Calculated properties

r2SCAN+rVV10 run on Sr/Sn co-substituted wurtzite AlN with cation-site fractions of 25% Sr and 25% Sn, σ = 0, single SQS configuration, Al24Sr12Sn12N48 (remark: the gap is narrow, which makes responses unsure) finished: basal-plane static dielectric constant at fixed strain = 11.67, static dielectric tensor component ε33 at fixed strain = 13.61
DFT-PBEsol run on beryllium-doped wurtzite ZnO (8.33% of cation sites), (0001) epitaxial film, +3% biaxial strain, alloy modeled by one Zn44Be4O48 SQS (remark: not checked against measurements) finished: basal-plane static dielectric constant at fixed strain = 10.50, static dielectric tensor component ε33 at fixed strain = 11.35
DFT-r2SCAN run on wurtzite GaN with Zn on 25% of the cation sites and Sn on 25% of the cation sites, stress-free, one quasi-random Ga24Zn12Sn12N48 cell (remark: not checked against measurements; the gap is narrow, which makes responses unsure) finished: basal-plane static dielectric constant at fixed strain = 12.05, static dielectric tensor component ε33 at fixed strain = 13.40
DFT-HSE06 run on wurtzite ZnO with Co on 4.17% of the cation sites, stress-free, one quasi-random Zn46Co2O48 cell (remark: not checked against measurements) finished: basal-plane static dielectric constant at fixed strain = 8.10, static dielectric tensor component ε33 at fixed strain = 9.01
DFT (LDA) run on wurtzite Zn0.67Mg0.33O with silicon substituted on 4.17% of cation sites and a compensating cation-vacancy concentration of 4.17% of cation sites, σ = 0, single SQS configuration, Zn28Mg16Si2O48 (remark: not checked against measurements) finished: basal-plane static dielectric constant at fixed strain = 7.76, static dielectric tensor component ε33 at fixed strain = 8.81
DFT-HSE06 run on magnesium-doped wurtzite ZnS (16.7% of cation sites), σ = 0, single SQS configuration, Zn40Mg8S48 (remark: not checked against measurements) finished: basal-plane static dielectric constant at fixed strain = 7.81, static dielectric tensor component ε33 at fixed strain = 8.32, ion-clamped dielectric constant perpendicular to c = 4.82, εzz^∞ (z ∥ c) = 4.91